{"formula": "HfTaNbC3", "sg": "P-3m1", "case": "P-3m1 order with 0% unlike pairs", "xc": "PET-OMat-S (machine-learned potential)", "formation energy [eV atom⁻¹]": -0.74}
{"formula": "Rb4TiPtCl12", "sg": "P-3m1", "xc": "PET-MAD-S 1.6+D3(BJ) (machine-learned potential)", "formation energy [eV atom⁻¹]": -1.84}
{"formula": "wurtzite SiGe", "xc": "r2SCAN", "formation energy [eV atom⁻¹]": 0.03}
{"formula": "RbYTe2", "sg": "P63/mmc", "xc": "PBE", "remark": "doubtful: it includes the strain energy of another functional's geometry", "formation energy [eV atom⁻¹]": -1.40}
{"formula": "NbWCO", "sg": "Pmma, No. 51", "xc": "PBEsol", "formation energy [eV atom⁻¹]": -0.68}
{"formula": "Cd3Zn3S5Se", "sg": "P3m1", "xc": "LDA", "remark": "doubtful: it includes the strain energy of another functional's geometry", "formation energy [eV atom⁻¹]": -0.71}
{"formula": "Al3V3As8", "sg": "P-6, No. 174", "xc": "PET-OMat-S (machine-learned potential)", "formation energy [eV atom⁻¹]": 0.05}
{"formula": "Pd5NiTe6", "sg": "P-3m1, No. 164", "xc": "LDA", "formation energy [eV atom⁻¹]": -0.35}
{"formula": "In6P5As", "sg": "Cm", "xc": "PBEsol", "formation energy [eV atom⁻¹]": -0.20}
{"formula": "TiTaCo6", "sg": "P4/mmm, No. 123", "xc": "PBE", "remark": "doubtful: it includes the strain energy of another functional's geometry", "formation energy [eV atom⁻¹]": -0.24}
{"formula": "CuInF4", "sg": "R-3m, No. 166", "xc": "revTPSS", "remark": "doubtful: it includes the strain energy of another functional's geometry", "formation energy [eV atom⁻¹]": -1.80}
{"formula": "InB2P3", "sg": "Fmm2, No. 42", "xc": "SevenNet-0 (machine-learned potential)", "remark": "doubtful: it includes the strain energy of another functional's geometry", "formation energy [eV atom⁻¹]": 0.20}